MgAgSb (magnesium silver antimonide) [I-4c2], Ge on the Sb site (Ge_Sb), 1 in every 8 substituted; r2SCAN meta-GGA; mean density of states in a window of roughly ±0.4 eV centred on EF 0.194 states/eV per atom